DFT results

Within DFT (LDA), the (112̄0) face of hexagonal ZrTiN₂ (P6̄m2, No. 187) (9.1 Å film) is found to have a density of states within about 0.2 eV of the Fermi level of 0.499 states/eV per atom. A two-dimensional crystal of monoclinic AsPTe₃ (C2/m, No. 12) (1 layer) was studied in HSE06@PBE, where its ionization potential equals 4.70 eV.